First-principles data

Task: estimate the PBEsol on rescaled r2SCAN geometries result for a free-standing wire, 0.45 nm across and running along [010], of orthorhombic TiSi (space group Pnma) (longitudinal transport at 300 K, one 4-atom Ti$_{2}$Si$_{2}$ unit per period) (remark: not checked against measurements; a lower magnetic state may have been missed).
Answer: ballistic conductance G with a rigid -0.2 eV shift of the Fermi level 2.07 G₀, ballistic conductance G with a rigid -0.1 eV shift of the Fermi level 2.29 G₀, ballistic conductance G with a rigid +0.1 eV shift of the Fermi level 1.70 G₀ and ballistic conductance G with a rigid +0.2 eV shift of the Fermi level 2.28 G₀

Task: estimate the RPBE on rescaled r2SCAN geometries result for a free-standing wire, 1.65 nm across and running along [111], of cubic W (space group Im-3m) (37-atom repeat unit, axial transport at 300 K) (remark: not checked against measurements).
Answer: ballistic conductance G with a rigid -0.2 eV shift of the Fermi level 24.3 G₀, ballistic conductance G with a rigid -0.1 eV shift of the Fermi level 26.2 G₀, ballistic conductance G with a rigid +0.1 eV shift of the Fermi level 31.1 G₀ and ballistic conductance G with a rigid +0.2 eV shift of the Fermi level 32.7 G₀

Task: estimate the GGA-PBEsol result for a free-standing 1.25 nm diameter [100] nanowire of Pt (space group Fm-3m) (32 atoms per repeat, 300 K, current along the wire) (remark: not checked against measurements).
Answer: ballistic conductance G with a rigid -0.2 eV shift of the Fermi level 15.1 G₀, ballistic conductance G with a rigid -0.1 eV shift of the Fermi level 17.3 G₀, ballistic conductance G with a rigid +0.1 eV shift of the Fermi level 19.3 G₀ and ballistic conductance G with a rigid +0.2 eV shift of the Fermi level 14.9 G₀

Task: estimate the r2SCAN on rescaled PBEsol geometries result for a free-standing wire, 0.85 nm across and running along [0001], of hexagonal Co (space group P6$_{3}$/mmc) (22-atom repeat unit, axial transport at 300 K) (remark: not checked against measurements).
Answer: Sharvin conductance 7.50 G₀, ballistic Landauer conductance per cross-sectional area G/A 0.995 ×10¹⁵ S/m², ballistic G/A as a fraction of the bulk value 0.728, σ/σ$_{bulk}$ (same constant τ) 0.941 and percentage of ballistic conductance carried by majority-spin electrons 65 %

Task: estimate the RPBE on rescaled r2SCAN geometries result for a free-standing wire, 1.08 nm across and running along [100], of cubic CoSi (space group P2$_{1}$3) (longitudinal transport at 300 K, one 38-atom Co$_{19}$Si$_{19}$ unit per period) (remark: not checked against measurements; functionals differ widely on its moments).
Answer: ballistic conductance G with a rigid -0.2 eV shift of the Fermi level 3.08 G₀, ballistic conductance G with a rigid -0.1 eV shift of the Fermi level 3.10 G₀, ballistic conductance G with a rigid +0.1 eV shift of the Fermi level 2.93 G₀ and ballistic conductance G with a rigid +0.2 eV shift of the Fermi level 2.44 G₀

Q: What does r²SCAN give for a free-standing wire, 1.56 nm across and running along [111], of cubic RuAl (space group Pm-3m) (longitudinal transport at 300 K, one 74-atom Al$_{37}$Ru$_{37}$ unit per period) (remark: not checked against measurements; magnetic here, unlike the bulk, perhaps spuriously; functionals differ widely on its moments; the k-mesh may miscount a channel)?
A: The Sharvin conductance is 11.8 G₀, the ballistic Landauer conductance per cross-sectional area G/A is 0.483 ×10¹⁵ S/m², the ballistic G/A as a fraction of the bulk value is 0.348, the σ/σ$_{bulk}$ (same constant τ) is 0.143 and the percentage of ballistic conductance carried by majority-spin electrons is 41 %.

Q: What does PBEsol on rescaled r2SCAN geometries give for a free-standing wire, 0.97 nm across and running along [110], of cubic Ir (space group Fm-3m) (14-atom repeat unit, axial transport at 300 K) (remark: not checked against measurements; functionals differ widely on its moments)?
A: The ballistic conductance G with a rigid -0.2 eV shift of the Fermi level is 15.9 G₀, the ballistic conductance G with a rigid -0.1 eV shift of the Fermi level is 17.6 G₀, the ballistic conductance G with a rigid +0.1 eV shift of the Fermi level is 18.5 G₀ and the ballistic conductance G with a rigid +0.2 eV shift of the Fermi level is 15.2 G₀.

Task: estimate the PBEsol on rescaled r2SCAN geometries result for a free-standing wire, 0.43 nm across and running along [100], of tetragonal CuAl$_{2}$ (space group I4/mcm) (longitudinal transport at 300 K, one 6-atom Al$_{4}$Cu$_{2}$ unit per period) (remark: not checked against measurements; partly reconstructed from the ideal cut).
Answer: Sharvin conductance 2.04 G₀, ballistic Landauer conductance per cross-sectional area G/A 1.10 ×10¹⁵ S/m², ballistic G/A as a fraction of the bulk value 1.15 and σ/σ$_{bulk}$ (same constant τ) 0.931

Task: estimate the r²SCAN result for a free-standing wire, 0.95 nm across and running along [010], of orthorhombic TiSi$_{2}$ (space group Fddd) (a < b < c setting, 42 atoms per wire unit cell, composition Ti$_{14}$Si$_{28}$, T = 300 K, transport along the wire axis) (remark: not checked against measurements; partly reconstructed from the ideal cut).
Answer: ballistic conductance G with a rigid -0.2 eV shift of the Fermi level 2.80 G₀, ballistic conductance G with a rigid -0.1 eV shift of the Fermi level 2.65 G₀, ballistic conductance G with a rigid +0.1 eV shift of the Fermi level 3.08 G₀ and ballistic conductance G with a rigid +0.2 eV shift of the Fermi level 3.15 G₀

Q: What does r²SCAN give for a free-standing wire, 1.24 nm across and running along [100], of tetragonal TaAs (space group I4$_{1}$md) (longitudinal transport at 300 K, one 24-atom Ta$_{12}$As$_{12}$ unit per period) (remark: not checked against measurements; partly reconstructed from the ideal cut; magnetic here, unlike the bulk, perhaps spuriously; its moments gain little, and may vanish with more k-points; very sensitive to the Fermi level)?
A: The Sharvin conductance is 1.62 G₀, the ballistic Landauer conductance per cross-sectional area G/A is 0.104 ×10¹⁵ S/m², the ballistic G/A as a fraction of the bulk value is 2.54, the σ/σ$_{bulk}$ (same constant τ) is 0.718 and the fraction of the ballistic conductance carried by the more conductive spin channel is 53 %.

Q: What does r²SCAN give for a free-standing 1.65 nm diameter [010] nanowire of NiSi (space group Pnma) (60 atoms per repeat, as Ni30Si30, 300 K, current along the wire) (remark: not checked against measurements; partly reconstructed from the ideal cut)?
A: The Sharvin conductance is 14.8 G₀, the ballistic Landauer conductance per cross-sectional area G/A is 0.538 ×10¹⁵ S/m², the ballistic G/A as a fraction of the bulk value is 0.950 and the σ/σ$_{bulk}$ (same constant τ) is 0.662.

Task: estimate the RPBE on rescaled r2SCAN geometries result for a free-standing wire, 0.8 nm across and running along [2-1-10], of hexagonal Ru (space group P6$_{3}$/mmc) (10-atom repeat unit, axial transport at 300 K) (remark: not checked against measurements; functionals differ widely on its moments).
Answer: Sharvin conductance 9.31 G₀, ballistic Landauer conductance per cross-sectional area G/A 1.41 ×10¹⁵ S/m², ballistic G/A as a fraction of the bulk value 0.985 and σ/σ$_{bulk}$ (same constant τ) 0.494

Q: What does PBEsol on rescaled r2SCAN geometries give for a free-standing wire, 0.98 nm across and running along [110], of cubic RhAl (space group Pm-3m) (longitudinal transport at 300 K, one 24-atom Al$_{12}$Rh$_{12}$ unit per period) (remark: not checked against measurements)?
A: The Sharvin conductance is 5.84 G₀, the ballistic Landauer conductance per cross-sectional area G/A is 0.604 ×10¹⁵ S/m², the ballistic G/A as a fraction of the bulk value is 1.43 and the σ/σ$_{bulk}$ (same constant τ) is 1.11.

Task: estimate the r²SCAN result for a free-standing wire, 0.87 nm across and running along [100], of cubic Ag (space group Fm-3m) (14-atom repeat unit, axial transport at 300 K) (remark: not checked against measurements).
Answer: ballistic conductance G with a rigid -0.2 eV shift of the Fermi level 4.21 G₀, ballistic conductance G with a rigid -0.1 eV shift of the Fermi level 5.43 G₀, ballistic conductance G with a rigid +0.1 eV shift of the Fermi level 7.91 G₀ and ballistic conductance G with a rigid +0.2 eV shift of the Fermi level 7.73 G₀

Q: What does PBEsol on rescaled r2SCAN geometries give for a free-standing wire, 1.06 nm across and running along [100], of cubic RhSi (space group P2$_{1}$3) (longitudinal transport at 300 K, one 32-atom Rh$_{16}$Si$_{16}$ unit per period) (remark: not checked against measurements)?
A: The Sharvin conductance is 2.88 G₀, the ballistic Landauer conductance per cross-sectional area G/A is 0.256 ×10¹⁵ S/m², the ballistic G/A as a fraction of the bulk value is 2.60 and the σ/σ$_{bulk}$ (same constant τ) is 1.94.

Q: What does r²SCAN give for a free-standing 1.27 nm diameter [100] nanowire of Al (space group Fm-3m) (32 atoms per repeat, 300 K, current along the wire) (remark: not checked against measurements)?
A: The Sharvin conductance is 20.6 G₀, the ballistic Landauer conductance per cross-sectional area G/A is 1.26 ×10¹⁵ S/m², the ballistic G/A as a fraction of the bulk value is 0.851 and the σ/σ$_{bulk}$ (same constant τ) is 0.610.